Relaxed structures from a DFT study of RhCl(CO) adsorbed on Rh(100)

They can include metastable forms and reference structures, such as a clean host or a free molecule. Learned potentials proposed many of the starting structures, and made any amorphous part.

A slab (CClORh81), relaxed in rev-vdW-DF2 with the first 48 atoms held:
84
Lattice="10.7803 0 0 0 10.7803 0 0 0 25" pbc="T T F"
Rh 0 0 6
Rh 2.695 0 6
Rh 5.39 0 6
Rh 8.085 0 6
Rh 0 2.695 6
Rh 2.695 2.695 6
Rh 5.39 2.695 6
Rh 8.085 2.695 6
Rh 0 5.39 6
Rh 2.695 5.39 6
Rh 5.39 5.39 6
Rh 8.085 5.39 6
Rh 0 8.085 6
Rh 2.695 8.085 6
Rh 5.39 8.085 6
Rh 8.085 8.085 6
Rh 1.347 1.347 7.906
Rh 4.043 1.347 7.906
Rh 6.738 1.347 7.906
Rh 9.433 1.347 7.906
Rh 1.347 4.043 7.906
Rh 4.043 4.043 7.906
Rh 6.738 4.043 7.906
Rh 9.433 4.043 7.906
Rh 1.347 6.738 7.906
Rh 4.043 6.738 7.906
Rh 6.738 6.738 7.906
Rh 9.433 6.738 7.906
Rh 1.347 9.433 7.906
Rh 4.043 9.433 7.906
Rh 6.738 9.433 7.906
Rh 9.433 9.433 7.906
Rh 0 0 9.811
Rh 2.695 0 9.811
Rh 5.39 0 9.811
Rh 8.085 0 9.811
Rh 0 2.695 9.811
Rh 2.695 2.695 9.811
Rh 5.39 2.695 9.811
Rh 8.085 2.695 9.811
Rh 0 5.39 9.811
Rh 2.695 5.39 9.811
Rh 5.39 5.39 9.811
Rh 8.085 5.39 9.811
Rh 0 8.085 9.811
Rh 2.695 8.085 9.811
Rh 5.39 8.085 9.811
Rh 8.085 8.085 9.811
Rh 4.045 1.346 11.732
Rh 6.74 1.345 11.728
Rh 9.434 1.351 11.74
Rh 1.344 4.041 11.74
Rh 4.029 4.03 11.739
Rh 6.73 4.044 11.723
Rh 9.427 4.048 11.73
Rh 1.35 6.736 11.727
Rh 4.043 6.734 11.727
Rh 6.735 6.74 11.721
Rh 9.432 6.746 11.723
Rh 1.349 9.43 11.732
Rh 4.041 9.435 11.732
Rh 6.742 9.432 11.727
Rh 9.446 9.446 11.739
Rh 1.338 1.357 11.766
Rh 10.771 5.43 13.549
Rh 2.7 8.055 13.549
Rh 5.422 10.775 13.549
Rh 2.702 2.697 13.604
Rh 5.386 2.699 13.552
Rh 8.046 2.705 13.55
Rh 10.731 2.747 13.603
Rh 2.702 5.384 13.554
Rh 5.39 5.39 13.555
Rh 8.076 5.4 13.552
Rh 5.399 8.076 13.553
Rh 8.086 8.085 13.555
Rh 10.777 8.089 13.552
Rh -0.001 10.772 13.603
Rh 8.093 10.773 13.554
Rh 2.775 10.702 13.673
Rh 1.369 1.321 15.41
C 2.776 10.743 15.649
Cl 10.541 2.905 15.992
O 3.296 10.263 16.592

A slab (CClORh81), relaxed in rev-vdW-DF2 with the first 48 atoms held:
84
Lattice="10.7803 0 0 0 10.7803 0 0 0 25" pbc="T T F"
Rh 0 0 6
Rh 2.695 0 6
Rh 5.39 0 6
Rh 8.085 0 6
Rh 0 2.695 6
Rh 2.695 2.695 6
Rh 5.39 2.695 6
Rh 8.085 2.695 6
Rh 0 5.39 6
Rh 2.695 5.39 6
Rh 5.39 5.39 6
Rh 8.085 5.39 6
Rh 0 8.085 6
Rh 2.695 8.085 6
Rh 5.39 8.085 6
Rh 8.085 8.085 6
Rh 1.347 1.347 7.906
Rh 4.043 1.347 7.906
Rh 6.738 1.347 7.906
Rh 9.433 1.347 7.906
Rh 1.347 4.043 7.906
Rh 4.043 4.043 7.906
Rh 6.738 4.043 7.906
Rh 9.433 4.043 7.906
Rh 1.347 6.738 7.906
Rh 4.043 6.738 7.906
Rh 6.738 6.738 7.906
Rh 9.433 6.738 7.906
Rh 1.347 9.433 7.906
Rh 4.043 9.433 7.906
Rh 6.738 9.433 7.906
Rh 9.433 9.433 7.906
Rh 0 0 9.811
Rh 2.695 0 9.811
Rh 5.39 0 9.811
Rh 8.085 0 9.811
Rh 0 2.695 9.811
Rh 2.695 2.695 9.811
Rh 5.39 2.695 9.811
Rh 8.085 2.695 9.811
Rh 0 5.39 9.811
Rh 2.695 5.39 9.811
Rh 5.39 5.39 9.811
Rh 8.085 5.39 9.811
Rh 0 8.085 9.811
Rh 2.695 8.085 9.811
Rh 5.39 8.085 9.811
Rh 8.085 8.085 9.811
Rh 4.03 1.334 11.739
Rh 6.734 1.348 11.727
Rh 9.434 1.346 11.732
Rh 1.346 1.35 11.732
Rh 1.345 4.045 11.727
Rh 4.044 4.035 11.723
Rh 6.74 4.04 11.721
Rh 9.432 4.047 11.727
Rh 1.351 6.739 11.74
Rh 4.048 6.732 11.73
Rh 6.746 6.737 11.723
Rh 9.447 6.751 11.739
Rh 4.041 9.429 11.74
Rh 6.736 9.435 11.727
Rh 9.43 9.435 11.732
Rh 1.357 9.423 11.766
Rh 8.054 0.005 13.548
Rh 10.775 2.726 13.549
Rh 2.705 5.351 13.55
Rh 5.43 8.076 13.55
Rh 2.697 0.008 13.603
Rh 5.383 0.007 13.554
Rh 2.699 2.691 13.552
Rh 5.39 2.695 13.555
Rh 8.076 2.704 13.553
Rh 5.4 5.38 13.553
Rh 8.085 5.391 13.555
Rh 10.774 5.397 13.554
Rh 2.745 8.035 13.603
Rh 8.089 8.082 13.552
Rh 10.773 8.084 13.604
Rh 10.701 0.079 13.672
Rh 1.325 9.458 15.41
C 10.722 0.06 15.649
Cl 2.924 7.865 15.992
O 10.222 0.561 16.592

A slab (CClORh81), relaxed in rev-vdW-DF2 with the first 48 atoms held:
84
Lattice="10.7803 0 0 0 10.7803 0 0 0 25" pbc="T T F"
Rh 0 0 6
Rh 2.695 0 6
Rh 5.39 0 6
Rh 8.085 0 6
Rh 0 2.695 6
Rh 2.695 2.695 6
Rh 5.39 2.695 6
Rh 8.085 2.695 6
Rh 0 5.39 6
Rh 2.695 5.39 6
Rh 5.39 5.39 6
Rh 8.085 5.39 6
Rh 0 8.085 6
Rh 2.695 8.085 6
Rh 5.39 8.085 6
Rh 8.085 8.085 6
Rh 1.347 1.347 7.906
Rh 4.043 1.347 7.906
Rh 6.738 1.347 7.906
Rh 9.433 1.347 7.906
Rh 1.347 4.043 7.906
Rh 4.043 4.043 7.906
Rh 6.738 4.043 7.906
Rh 9.433 4.043 7.906
Rh 1.347 6.738 7.906
Rh 4.043 6.738 7.906
Rh 6.738 6.738 7.906
Rh 9.433 6.738 7.906
Rh 1.347 9.433 7.906
Rh 4.043 9.433 7.906
Rh 6.738 9.433 7.906
Rh 9.433 9.433 7.906
Rh 0 0 9.811
Rh 2.695 0 9.811
Rh 5.39 0 9.811
Rh 8.085 0 9.811
Rh 0 2.695 9.811
Rh 2.695 2.695 9.811
Rh 5.39 2.695 9.811
Rh 8.085 2.695 9.811
Rh 0 5.39 9.811
Rh 2.695 5.39 9.811
Rh 5.39 5.39 9.811
Rh 8.085 5.39 9.811
Rh 0 8.085 9.811
Rh 2.695 8.085 9.811
Rh 5.39 8.085 9.811
Rh 8.085 8.085 9.811
Rh 1.356 1.349 11.723
Rh 4.056 1.335 11.739
Rh 6.741 1.346 11.74
Rh 9.438 1.353 11.73
Rh 1.35 4.045 11.721
Rh 4.042 4.038 11.727
Rh 6.735 4.04 11.727
Rh 9.434 4.051 11.723
Rh 1.343 6.737 11.727
Rh 4.044 6.739 11.732
Rh 6.736 6.735 11.732
Rh 9.42 6.751 11.739
Rh 1.345 9.43 11.727
Rh 4.04 9.431 11.732
Rh 9.431 9.436 11.74
Rh 6.747 9.442 11.766
Rh 0.04 0.009 13.55
Rh 8.095 2.735 13.55
Rh 5.385 5.359 13.549
Rh 2.664 8.08 13.549
Rh 2.699 0.004 13.552
Rh 5.382 0.001 13.603
Rh 8.136 0.05 13.603
Rh 0.01 2.705 13.552
Rh 2.695 2.695 13.555
Rh 5.383 2.688 13.554
Rh 0 5.39 13.555
Rh 2.686 5.381 13.553
Rh 8.089 5.394 13.552
Rh 8.087 8.077 13.603
Rh 10.773 8.078 13.554
Rh 5.311 8.005 13.673
Rh 6.713 9.409 15.41
C 5.338 8.018 15.649
Cl 8.305 0.228 15.992
O 4.845 7.51 16.592

A slab (CClORh81), relaxed in rev-vdW-DF2 with the first 48 atoms held:
84
Lattice="10.7803 0 0 0 10.7803 0 0 0 25" pbc="T T F"
Rh 0 0 6
Rh 2.695 0 6
Rh 5.39 0 6
Rh 8.085 0 6
Rh 0 2.695 6
Rh 2.695 2.695 6
Rh 5.39 2.695 6
Rh 8.085 2.695 6
Rh 0 5.39 6
Rh 2.695 5.39 6
Rh 5.39 5.39 6
Rh 8.085 5.39 6
Rh 0 8.085 6
Rh 2.695 8.085 6
Rh 5.39 8.085 6
Rh 8.085 8.085 6
Rh 1.347 1.347 7.906
Rh 4.043 1.347 7.906
Rh 6.738 1.347 7.906
Rh 9.433 1.347 7.906
Rh 1.347 4.043 7.906
Rh 4.043 4.043 7.906
Rh 6.738 4.043 7.906
Rh 9.433 4.043 7.906
Rh 1.347 6.738 7.906
Rh 4.043 6.738 7.906
Rh 6.738 6.738 7.906
Rh 9.433 6.738 7.906
Rh 1.347 9.433 7.906
Rh 4.043 9.433 7.906
Rh 6.738 9.433 7.906
Rh 9.433 9.433 7.906
Rh 0 0 9.811
Rh 2.695 0 9.811
Rh 5.39 0 9.811
Rh 8.085 0 9.811
Rh 0 2.695 9.811
Rh 2.695 2.695 9.811
Rh 5.39 2.695 9.811
Rh 8.085 2.695 9.811
Rh 0 5.39 9.811
Rh 2.695 5.39 9.811
Rh 5.39 5.39 9.811
Rh 8.085 5.39 9.811
Rh 0 8.085 9.811
Rh 2.695 8.085 9.811
Rh 5.39 8.085 9.811
Rh 8.085 8.085 9.811
Rh 1.358 1.348 11.718
Rh 4.044 1.348 11.731
Rh 6.735 1.348 11.724
Rh 9.426 1.348 11.709
Rh 1.347 4.029 11.714
Rh 9.437 4.04 11.723
Rh 1.364 6.738 11.74
Rh 4.054 6.738 11.747
Rh 6.747 6.738 11.739
Rh 9.434 6.738 11.732
Rh 1.347 9.448 11.714
Rh 9.437 9.437 11.723
Rh 4.038 4.055 11.751
Rh 6.755 4.06 11.751
Rh 4.038 9.421 11.751
Rh 6.755 9.416 11.751
Rh 10.779 0.032 13.542
Rh 10.779 2.664 13.542
Rh 0.015 5.285 13.534
Rh 0.014 8.192 13.534
Rh 2.698 0.006 13.555
Rh 5.392 0.008 13.558
Rh 8.087 0.022 13.555
Rh 2.698 2.691 13.555
Rh 5.392 2.688 13.558
Rh 8.087 2.675 13.555
Rh 8.101 5.343 13.617
Rh 5.414 5.379 13.563
Rh 5.413 8.097 13.563
Rh 8.101 8.134 13.617
Rh 2.728 5.383 13.679
Rh 2.728 8.095 13.678
Rh 0.998 6.739 15.319
C 3.008 6.741 15.261
Cl 8.997 6.739 15.466
O 3.749 6.742 16.203

A slab (CClORh81), relaxed in rev-vdW-DF2 with the first 48 atoms held:
84
Lattice="10.7803 0 0 0 10.7803 0 0 0 25" pbc="T T F"
Rh 0 0 6
Rh 2.695 0 6
Rh 5.39 0 6
Rh 8.085 0 6
Rh 0 2.695 6
Rh 2.695 2.695 6
Rh 5.39 2.695 6
Rh 8.085 2.695 6
Rh 0 5.39 6
Rh 2.695 5.39 6
Rh 5.39 5.39 6
Rh 8.085 5.39 6
Rh 0 8.085 6
Rh 2.695 8.085 6
Rh 5.39 8.085 6
Rh 8.085 8.085 6
Rh 1.347 1.347 7.906
Rh 4.043 1.347 7.906
Rh 6.738 1.347 7.906
Rh 9.433 1.347 7.906
Rh 1.347 4.043 7.906
Rh 4.043 4.043 7.906
Rh 6.738 4.043 7.906
Rh 9.433 4.043 7.906
Rh 1.347 6.738 7.906
Rh 4.043 6.738 7.906
Rh 6.738 6.738 7.906
Rh 9.433 6.738 7.906
Rh 1.347 9.433 7.906
Rh 4.043 9.433 7.906
Rh 6.738 9.433 7.906
Rh 9.433 9.433 7.906
Rh 0 0 9.811
Rh 2.695 0 9.811
Rh 5.39 0 9.811
Rh 8.085 0 9.811
Rh 0 2.695 9.811
Rh 2.695 2.695 9.811
Rh 5.39 2.695 9.811
Rh 8.085 2.695 9.811
Rh 0 5.39 9.811
Rh 2.695 5.39 9.811
Rh 5.39 5.39 9.811
Rh 8.085 5.39 9.811
Rh 0 8.085 9.811
Rh 2.695 8.085 9.811
Rh 5.39 8.085 9.811
Rh 8.085 8.085 9.811
Rh 4.043 1.344 11.72
Rh 9.433 1.349 11.726
Rh 1.345 1.356 11.729
Rh 6.74 1.356 11.729
Rh 1.357 4.037 11.723
Rh 4.043 4.048 11.73
Rh 6.728 4.037 11.723
Rh 1.339 6.729 11.741
Rh 4.043 6.735 11.734
Rh 6.746 6.729 11.741
Rh 9.433 6.75 11.745
Rh 1.345 9.435 11.73
Rh 4.043 9.431 11.723
Rh 6.74 9.435 11.73
Rh 9.433 9.441 11.73
Rh 9.433 4.054 11.751
Rh 2.707 2.69 13.549
Rh 5.378 2.69 13.549
Rh 0.009 0.018 13.554
Rh 2.7 -0.001 13.553
Rh 5.385 -0.001 13.553
Rh 8.076 0.017 13.554
Rh 0.047 2.68 13.577
Rh 8.037 2.679 13.577
Rh 2.693 5.392 13.555
Rh 5.392 5.392 13.555
Rh 0.018 8.126 13.557
Rh 2.701 8.089 13.554
Rh 5.384 8.089 13.554
Rh 8.067 8.126 13.556
Rh 0.012 5.432 13.671
Rh 8.074 5.431 13.671
C 9.435 5.843 15.208
Rh 9.433 3.831 15.362
O 9.434 6.675 16.072
Cl 9.426 2.1 16.761
